With HSE, we obtain for MnP-type MoAs [Pnma, orthorhombic] (+1.5% uniaxial strain along [010]) a calculated band gap of 0.0 eV.
Calculations on Ni2Cu3Pt3Al2 [Pm] (on the lattice of Ni2Cu3Ag3Al2) with r²SCAN (remark: doubtful: the result may have an error that comes from the set-up or the analysis) yield a mean radius of the first coordination shell around the platinum site of 2.753 Å.